## Cd4Hg6Se4Te5S (space group Pm)
DFT (PBEsol) results
alloy formation enthalpy from the R3m parent compounds Cd2Hg3Se2Te3 and Cd2Hg3Se2S3: -5.353 meV per atom